HSEsol run on Ru2CoNi2Al5 (P4mm), (110) surface, film thickness 4.2 Å finished: E_vac − E_F = 4.8 eV